Calculated properties

We ran HSE06@PBE on a sheet of BiSbSTe2 (+1.5% biaxial strain in its plane) and found that its computed smallest direct gap is 1.465 eV. We ran GGA-PBE on hexagonal diplatinum silicide (ε_[1-100] = -1.5%, uniaxial) and found that its computed band gap is 0.00 eV. We ran GGA-PBEsol on Au (Fm-3m) and found that its bulk modulus is 175 GPa. Experimentally, Au (Fm-3m) has a bulk modulus of 173.2 GPa (fcc, 293 K). We ran optB86b-vdW on a free-standing 2D crystal of zirconium triselenide (+1.6% in-plane biaxial strain) and found that its energy relative to the unstrained cell is 4.360 meV/atom and its mean in-plane stress, positive in tension is 1.714 N/m. When AgLiNb2O6 (R3) is calculated with BLYP, the volume is 12.5 Å³ per atom. We ran GGA-PBEsol on ordered Sc0.25In0.25Ga0.25Al0.25N (P1) (P1 atomic arrangement with 56% mixed pairs) (remark: doubtful: it includes the strain energy of another functional's geometry) and found that its energy relative to the Pm order is -0.855 meV/atom. When ZrSnSe4 (P-3m1) (ε_biax = +2% in the (0001) plane, all other strains zero) is calculated with r2SCAN+D3(BJ), the mean distance to the nearest neighbour is 2.720 Å, the shortest distance from Se to its first shell of neighbours is 2.711 Å and the longest distance from Se to its first shell of neighbours is 2.729 Å. We ran r²SCAN on HfZr2TiO8 (Amm2) and found that its volume is 10.9 Å³ per atom. We ran rigid-ion Morse (force field) on TiSiO4 (Cmmm) (remark: without LO-TO splitting) and found that its highest zone-center phonon frequency is 953 cm⁻¹. We ran HSE06@PBE on TlInSeTe (Ima2) (+1% biaxial strain in the (010) plane) and found that its computed band gap is 0.80 eV. When CaLu2CrO6 (R-3) is calculated with LAK (remark: doubtful: it includes the strain energy of another functional's geometry), the formation energy is -3.14 eV per atom. We ran revPBE+D3(BJ) on Pb4C3Ge (P-4m2) ((001) biaxial strain, ε = +3%) (remark: doubtful) and found that its energy relative to the unstrained cell is 9.397 meV/atom. We ran PBE+U on NaKNiF4 (I4mm) (-1.2% biaxial strain in the (001) plane) and found that its net magnetic moment is 0.29 μB per atom. When Cd2SeTe (P-6m2) (at 6 GPa) is calculated with GGA-PBE, the lattice constant a is 4.049 Å, the lattice constant c is 6.770 Å, the density is 7.451 g/cm³, the mean distance to the nearest neighbour is 2.860 Å, the shortest distance from Te to its first shell of neighbours is 2.941 Å and the longest distance from Te to its first shell of neighbours is 2.941 Å. We ran MACE-MPA-0 (machine-learned potential) on RbLaAu4O8 (I-4) and found that its bulk modulus is 88 GPa. When WZ gallium arsenide (ε_biax = +1.5% in the (0001) plane, all other strains zero) is calculated with PET-OMAD-S (machine-learned potential), the lowest optical phonon at the zone centre (negative if imaginary) is 54.56 cm⁻¹. We ran GGA-PBE on Au4PbSnP4 (Amm2) (P = 2 GPa) and found that its longest distance from Sn to its first shell of neighbours is 3.294 Å and its change in volume is -2.345 %. When Hf2TaNbC4 (C2/m) is calculated with PET-OMat-S (machine-learned potential), the lowest optical phonon at the zone centre (negative if imaginary) is 119.4 cm⁻¹. We ran PW91 on TiWTaC3 (C2/c) and found that its density of states within about 0.4 eV of the Fermi level is 0.358 states/eV per atom. We ran GGA-PBE on ordered Sc0.25In0.25Ga0.5N (R3m) and found that its formation energy is -0.35 eV per atom. We ran GW (G₀W₀@PBE) on zinc-blende indium phosphide (F-43m) (under +2.4% shear between [110] and [001]) and found that its computed smallest direct gap is 0.941 eV. Experimentally, InP (F-43m) has a band gap of 1.3 eV (p-type). We ran PET-OMAD-S (machine-learned potential) on ordered Ge0.5Si2.5N4 (Pm) ((001) biaxial strain, ε = -1.5%) and found that its volume is 10.6 Å³ per atom. We ran LAK on Li2Cl3 (R-3c) and found that its computed band gap is 0.00 eV. When sodium antimonite (R-3m) is calculated with DFT-LDA (remark: doubtful: it includes the strain energy of another functional's geometry), the formation energy is -1.32 eV per atom. We ran GGA-PBEsol on ordered Sc0.6In0.4N (I4/mmm) ((001) biaxial strain, ε = -3%) and found that its lowest optical phonon at the zone centre (negative if imaginary) is -56.34 cm⁻¹. When CrFeGa2 (P4/mmm) is calculated with MACE-MPA-0 (machine-learned potential), the volume is 13.5 Å³ per atom. We ran r²SCAN on HfZr3Cr2N6 (P-3m1) (on the lattice of HfZr3Mo2N6) (remark: doubtful) and found that its density of states within about 0.4 eV of the Fermi level is 0.710 states/eV per atom. We ran r²SCAN on Hf3SnO8 (P-43m) and found that its lowest optical phonon at the zone centre (negative if imaginary) is 111.9 cm⁻¹, its mean electronic relative permittivity is 4.730, its long-wavelength refractive index (mean over directions) is 2.175 and its birefringence (extraordinary less ordinary index) is 0.000. When HoNdMn7Co10 (R3m) is calculated with GGA-PBE, the formation energy is 0.01 eV per atom. We ran r2SCAN+D3(BJ) on ordered GaSb0.25As0.75 (I-42m) and found that its computed band gap is 0.33 eV. In experiments on GaSb0.25As0.75 (alloy, F-43m), the band gap is 1.08 eV (film, 300 K, photoemission). When Cu2HgCl4 (I-42m) is calculated with GFN1-xTB (tight binding) (remark: doubtful: it relaxed to a cell whose proportions differ from the given one's by over 8%), the volume is 25.8 Å³ per atom. We ran PBE+D3(BJ) on ordered Sn0.2Si0.8C (P3m1) (ε_[11-20] = +1.5%, uniaxial) and found that its hole mass (harmonic mean over directions) is 0.621 m_e, its energy relative to the unstrained cell is 3.119 meV/atom and its uniaxial stress, positive in tension is 5.788 GPa.